low-density amorphous structure of InGaZnO4 at 5.53 grams per cubic centimetre, Zn atom (bonded to 4 O at 1.94 to 2.00 Å), melt-quench model no. 1, without defects / LAK on r2SCAN geometries (remark: such values missed their lab check; a learned potential made the glass) / ⁶⁷Zn quadrupolar coupling constant C_Q 14.9 MHz